{"formula": "180° domain wall on (010) in polar orthorhombic (Pca21) HfO₂", "case": "with the tetragonal pattern reversed and the polar layers in register, which is locally Pbca, strained across the polar axis by +3% along a and 0% along b", "xc": "r²SCAN+rVV10", "remark": "not checked against measurements", "domain wall energy [mJ/m²]": 5.2, "barrier for the whole wall to move one step, with oxygen staying in its cation tetrahedron [mJ/m²]": 747.7, "intrinsic coercive field for rigid wall motion at 0 K, with O atoms staying within their cation tetrahedra [MV/cm]": 47, "polarization discontinuity across the wall, O retained in its cation tetrahedron [μC/cm²]": 94.1, "expansion normal to the domain wall [pm]": -5}
{"formula": "the 180° domain wall on (10-10) in wurtzite Al0.833Lu0.167N", "case": "the zigzag inversion boundary IDB*, one random arrangement of 216 sites", "xc": "r²SCAN+rVV10", "remark": "not checked against measurements", "domain wall energy [mJ/m²]": 206, "mean barrier for sideways motion of the flat domain wall by one step [mJ/m²]": 489}
{"formula": "180° domain wall parallel to (112̄0) in Ga₀.₈₇₅Sc₀.₁₂₅N (wurtzite, P6_3mc)", "case": "inversion domain boundary of armchair type, one random atomic arrangement on 240 sites, no configurational averaging", "xc": "HSE06 on r²SCAN+rVV10 geometries", "remark": "not checked against measurements", "domain wall energy [mJ/m²]": 307, "mean barrier for sideways motion of the flat domain wall by one step [mJ/m²]": 275}
{"formula": "180° domain wall parallel to (112̄0) in BN (wurtzite, P6_3mc)", "case": "armchair IDB, +4% biaxial strain in the c-plane", "xc": "HSE06 on r²SCAN+rVV10 geometries", "remark": "not checked against measurements", "domain wall energy [mJ/m²]": 774.8, "DW migration barrier (whole wall, one step) [mJ/m²]": 963.2}